Calculated properties

Compound	System	Functional	Remark	Shortest edge of the pseudocubic cell [Å]	Middle edge of the pseudocubic cell [Å]	Longest edge of the pseudocubic cell [Å]
antipolar orthorhombic (Pbca) Hf0.5Zr0.5O2 with Y on 9.38% of the cation sites and V on 9.38% of the cation sites	stress-free, one quasi-random Hf13Zr13Y3V3O64 cell	PBEsol	not checked against measurements	4.997	5.061	5.224
terbium-doped Hf$_{0.5}$Zr$_{0.5}$O$_{2}$, monoclinic P21/c polymorph, 6.25% cation-site substitution, 1.56% of O sites vacant as compensation	stress-free, one quasi-random Hf15Zr15Tb2O63 cell	HSE06	not checked against measurements	5.174	5.198	5.338
(Ba,Ta)-codoped HfO$_{2}$ in the non-polar Pbcn phase, with Ba on 3.12% and Ta on 6.25% of cation sites	stress-free, one quasi-random Hf29Ta2BaO64 cell	r2SCAN+rVV10	not checked against measurements	4.917	5.207	5.706
antipolar Pbca polymorph of HfO$_{2}$ co-substituted with lanthanum (3.12% of metal sites) and yttrium (3.12% of metal sites) and compensated by oxygen vacancies (1.56% of oxygen sites)	stress-free, one quasi-random Hf30LaYO63 cell	LDA	not checked against measurements	4.966	5.034	5.196
antipolar Pbca phase of Hf$_{0.75}$Zr$_{0.25}$O$_{2}$ with Al substituted on 12.5% of the cation sites and 3.12% of the O sites vacant for charge compensation	stress-free, one quasi-random Hf21Zr7Al4O62 cell	r²SCAN	not checked against measurements	5.013	5.079	5.172
o-Hf$_{0.5}$Zr$_{0.5}$O$_{2}$ (Pca2₁, polar) with 1.56% of O sites vacant and uncompensated	clamped to the polar phase's (111) plane at -2% biaxial strain, in its own lowest orientation, one quasi-random Hf16Zr16O63 cell	LDA	not checked against measurements	4.968	4.969	5.151
polar orthorhombic (Pca21) HfO2 with uncompensated vacancies on 3.12% of the O sites	clamped to the polar phase's (001) plane at +2% biaxial strain, in its own lowest orientation, Hf32O62 cell	r2SCAN+rVV10	not checked against measurements	4.950	5.115	5.335
co-substituted antipolar Pbca-Hf$_{0.5}$Zr$_{0.5}$O$_{2}$ with Gd at a cation fraction of 12.5% and F at an anion fraction of 6.25%	stress-free, one quasi-random Hf14Zr14Gd4O60F4 cell	r2SCAN+rVV10	not checked against measurements	5.072	5.130	5.277
strontium and tungsten co-doped Hf$_{0.5}$Zr$_{0.5}$O$_{2}$, monoclinic P21/c polymorph, 3.12% and 3.12% of cation sites respectively	stress-free, one quasi-random Hf15Zr15SrWO64 cell	LDA	not checked against measurements	5.078	5.174	5.220
tetragonal (P42/nmc) Hf0.5Zr0.5O2 with Ba on 6.25% of the cation sites and W on 6.25% of the cation sites	stress-free, one quasi-random Hf14Zr14Ba2W2O64 cell	r2SCAN+rVV10	not checked against measurements; the tetragonal cell is distorted, and is tetragonal only on average	5.133	5.157	5.215
strontium and niobium co-doped ZrO$_{2}$, monoclinic P21/c polymorph, 3.12% and 6.25% of cation sites respectively	stress-free, one quasi-random Zr29Nb2SrO64 cell	r2SCAN+rVV10	not checked against measurements	5.130	5.240	5.284
polar orthorhombic (Pca21) ZrO$_{2}$ with Ce on 6.25% of the cation sites	clamped to the polar phase's (001) plane at +3% biaxial strain, in its own lowest orientation, one quasi-random Zr30Ce2O64 cell	PBEsol	not checked against measurements	4.980	5.229	5.432
Pca2₁ Hf$_{0.5}$Zr$_{0.5}$O$_{2}$	clamped to the polar phase's (101) plane at -3% biaxial strain, in its own lowest orientation, one quasi-random Hf16Zr16O64 cell	LDA	not checked against measurements	4.847	5.002	5.201
antipolar Pbca phase of ZrO$_{2}$ with Be substituted on 3.12% of the cation sites and 1.56% of the O sites vacant for charge compensation	clamped to the polar phase's (001) plane at -2% biaxial strain, in its own lowest orientation, one quasi-random Zr31BeO63 cell	r²SCAN	not checked against measurements	4.987	5.180	5.274
Ca-doped, O-deficient tetragonal Hf$_{0.75}$Zr$_{0.25}$O$_{2}$ (P42/nmc) with Ca on 6.25% of cation sites and compensating vacancies on 3.12% of O sites	stress-free, one quasi-random Hf23Zr7Ca2O62 cell	HSE06	not checked against measurements; the tetragonal cell is distorted, and is tetragonal only on average	5.098	5.105	5.155
antipolar orthorhombic Pbca Hf$_{0.5}$Zr$_{0.5}$O$_{2}$ with cation fractions of 3.12% barium and 6.25% tantalum	stress-free, one quasi-random Zr15Hf14Ta2BaO64 cell	r²SCAN	not checked against measurements	5.042	5.100	5.265